## tetragonal La₂Ir₄CuAs₃ (space group P-4m2), neutral point defect Asᵢ, 30 atoms per supercell, pure elements as reference
SOGGA results
remark: doubtful: it includes the strain energy of another functional's geometry
E_f: 1.93 eV

## trigonal Ti₂Sn₃S₆Se₄ (space group P3m1), neutral point defect Se_S (site 4 of 6), 45-site supercell
vdW-DF-C09 results
calculated energy of the lowest unoccupied state relative to the highest occupied state: 0.130 eV

## Fe6SnSi (space group P4/mmm), Al substituting for Fe (8-fold site), 1 in 24
GGA-PBEsol results
ΔE_sub: -0.17 eV

## SrNi2Al9 (space group P6/mmm), neutral Al vacancy (10-fold site), 24-atom cell, from the pure elements
rSCAN results
remark: doubtful: it includes the strain energy of another functional's geometry
E_f: 1.02 eV

## rhombohedral MgPt₂Zn₂Ga₂ (space group R-3m)
GGA-PBEsol results
D(E) averaged from about 0.2 eV below to about 0.2 eV above EF: 0.233 states/eV per atom
VRH shear modulus G: 39.50 GPa
VRH-averaged elastic modulus E: 107.3 GPa
elastic modulus C11: 227.0 GPa
elastic modulus C12: 144.1 GPa
elastic modulus C13: 53.84 GPa

## cubic HfSeTe (space group F-43m)
r²SCAN results
length of lattice vector a: 11.22 Å
density ρ: 7.243 g/cm³
average nearest-neighbor distance ⟨dNN⟩: 2.754 Å
minimum distance between any two atoms: 2.684 Å

## monoclinic HfSnS₄ (space group C2/c), isolated sheet, number of layers: 2
WC results
directionally averaged hole effective mass (harmonic mean): 0.407 m_e

## monoclinic O₂I (space group P2₁/c), neutral point defect V_O (site 3 of 4), 24-site supercell
r2SCAN+D3(BJ) results
mean radial displacement of the defect's first coordination shell (positive outward): -0.088 Å
largest displacement of a host atom: 0.391 Å

## monoclinic MgBeCd₂Te₄(010) surface (space group Cm), film thickness 11.0 Å
MS1 results
E_vac − E_VBM: 5.48 eV

## tetragonal Ca₂CoC (space group I-42d), point defect Sr_Ca, 1 out of 12
HSE06 results
ΔE_sub: 0.28 eV

## Cu2MnSiSe4 (space group I-42m)
vdW-DF2 results
largest local magnetic moment (spin contribution): 4.134 μB

## cubic TiTaNbIr(110) surface (space group F-43m), film thickness 8.9 Å
BLYP results
D(E) averaged from about 0.2 eV below to about 0.2 eV above EF: 1.128 states/eV per atom

## tetragonal Hf₂SiGe (space group P4/mmm)
GGA-PBEsol results
bulk modulus B: 127 GPa

## LaZnPO (space group R-3m)
RS-DDH results
calculated largest energy gap near the Fermi level: 2.002 eV
calculated energy of the lowest unoccupied state relative to the highest occupied state: 2.002 eV
observed: LaZnPO (P4/nmm): band gap = 1.5 eV (approximate)

## Ti3Mo2Pt (space group Cmmm)
MACE-MPA-0 (machine-learned potential) results
bulk modulus B: 171 GPa

## rock salt barium monoxide (space group Fm-3m), point defect Ce_Ba, doped with 25% cerium
r²SCAN results
remark: doubtful: the moment doesn't fit the electron count, so bands are partly filled on this k-mesh
calculated largest energy gap near the Fermi level: 2.138 eV
calculated energy of the lowest unoccupied state relative to the highest occupied state: 0.000 eV
observed: undoped BaO (NaCl structure, Fm-3m): band gap = 3.98 eV (2 K, direct, at X)